Simulation summary

Sr4PbTe3Se2 [Cm]; PBEsol; average volume per atom: 33.2 Å³ per atom